Computed values

* tetragonal Zr5GaSb2 (I4/mcm, no. 140): r²SCAN Sb quadrupolar coupling constant CQ (absolute value) 162 MHz, max. NQR freq. (Sb) 43.6 MHz
* orthorhombic Ti2PtAl (Immm, no. 71): r²SCAN Al quadrupolar coupling constant CQ (absolute value) 8.09 MHz, max. NQR freq. (Al) 2.32 MHz
* Zr6CoPd (I4/mmm): r²SCAN Pd quadrupolar coupling constant CQ (absolute value) 21.0 MHz, max. NQR freq. (Pd) 6.30 MHz
* hexagonal Ta6NiAl2 (P-62m, no. 189): r²SCAN Al quadrupolar coupling constant CQ (absolute value) 7.68 MHz, max. NQR freq. (Al) 2.30 MHz
* Cs2LiMnCl6 (C2/m): r2SCAN+U+rVV10 Li quadrupolar coupling constant CQ (absolute value) 0.069 MHz, max. NQR freq. (Li) 0.036 MHz, principal EFG component Vzz at the Mn site -4.76 ×10²¹ V/m², EFG asymmetry (Mn) 0.02, Mn quadrupolar coupling constant CQ (absolute value) 38.0 MHz, max. NQR freq. (Mn) 11.4 MHz
* tetragonal Ba2Ag4Au3In (P-4m2, no. 115): r²SCAN In quadrupolar coupling constant CQ (absolute value) 218 MHz, max. NQR freq. (In) 36.4 MHz
* Hf2BCl2 (R-3m): r2SCAN+rVV10 B quadrupolar coupling constant CQ (absolute value) 0.077 MHz, max. NQR freq. (B) 0.038 MHz, principal EFG component Vzz at the Cl site 0.81 ×10²¹ V/m², EFG asymmetry (Cl) 0.00, Cl quadrupolar coupling constant CQ (absolute value) 1.60 MHz, max. NQR freq. (Cl) 0.798 MHz
* tetragonal ScInSn2 (P4/mmm, no. 123): r²SCAN In quadrupolar coupling constant CQ (absolute value) 124 MHz, max. NQR freq. (In) 20.7 MHz, principal EFG component Vzz at the Sn site 15.8 ×10²¹ V/m², EFG asymmetry (Sn) 0.31
* tetragonal HfVSn (P4/nmm, no. 129): r²SCAN V quadrupolar coupling constant CQ (absolute value) 0.624 MHz, max. NQR freq. (V) 0.134 MHz, principal EFG component Vzz at the Sn site -1.26 ×10²¹ V/m², EFG asymmetry (Sn) 0.00
* trigonal TlCaAsCl6 (P312, no. 149): r2SCAN+rVV10 Cl quadrupolar coupling constant CQ (absolute value) 25.4 MHz, max. NQR freq. (Cl) 13.0 MHz
* tetragonal ZrCoRuSi2 (I-4m2, no. 119): r²SCAN Co quadrupolar coupling constant CQ (absolute value) 15.8 MHz, max. NQR freq. (Co) 3.39 MHz, principal EFG component Vzz at the Ru site 2.81 ×10²¹ V/m², EFG asymmetry (Ru) 0.00, Ru quadrupolar coupling constant CQ (absolute value) 31.3 MHz, max. NQR freq. (Ru) 9.39 MHz
* tetragonal Ba2MgZn3Sn4 (P-4m2, no. 115): r²SCAN Mg quadrupolar coupling constant CQ (absolute value) 4.16 MHz, max. NQR freq. (Mg) 1.25 MHz